First-principles data

crystal	symmetry	method	result
Ta2RuPt	P4/mmm	r2SCAN	small-sphere absorption in water over the 400–700 nm range 10 μm²/μm³; small-sphere absorption in water over the 700–1350 nm range 6.6 μm²/μm³
cubic InCuPtTi	F-43m	r2SCAN	average Bader volume per Ti atom 10.3 Å^3; average Bader volume per Pt atom 22.9 Å^3; average Bader volume per Cu atom 14.1 Å^3; average Bader volume per In atom 16.0 Å^3
Ag2Cr2RhS6	C2/m	HSE06	calculated E_gap 0.00 eV
monoclinic AlLa6Te5	C2/m	r2SCAN+rVV10	average Bader volume per La atom 25.3 Å^3; average Bader volume per Al atom 39.5 Å^3; average Bader volume per Te atom 43.0 Å^3